DFT (LDA) predicts that Cu3InGa2O6 in C2/m (remark: doubtful: it includes the strain energy of another functional's geometry) has an energy of mixing from CuGaO2 and CuInO2 in the R-3m structure of 15.07 meV/atom.
B3LYP predicts that Cu3In2GaO6 in C2/m (remark: doubtful: it includes the strain energy of another functional's geometry) has an energy of mixing from CuGaO2 and CuInO2 in the R-3m structure of 16.18 meV/atom.